First-principles data

Formula	Space group	Theory	Lattice thermal conductivity along a at 300 K by the Boltzmann equation in r2SCAN [W/(m K)]	Lattice thermal conductivity along b at 300 K by the Boltzmann equation in r2SCAN [W/(m K)]	Lattice thermal conductivity along c at 300 K by the Boltzmann equation in r2SCAN [W/(m K)]	Free path beyond which half of the heat is carried at 300 K by the Boltzmann equation in r2SCAN [nm]	Mean lattice thermal conductivity with one isotope of each element at 300 K by the Boltzmann equation in r2SCAN [W/(m K)]	Share of the heat-carrying phonons' scattering that is by four-phonon collisions at 300 K by the Boltzmann equation in r2SCAN [%]
Rb2PtC2	P-3m1, trigonal	DFT (r2SCAN)	1.44	1.44	16.56	17.9	6.51	19.2
LiNbO3-type ZnTiO3	R3c, rhombohedral	DFT (r2SCAN)	5.14	5.14	5.67	34.5	5.36	11.0
Mg2InPN4	Pmn2_1, orthorhombic	DFT (r2SCAN)	33.31	25.17	31.98	357.8	30.72	2.1
Ti3SnO8	P2, monoclinic	DFT (r2SCAN)	8.17	5.66	9.54	39.8	7.85	4.3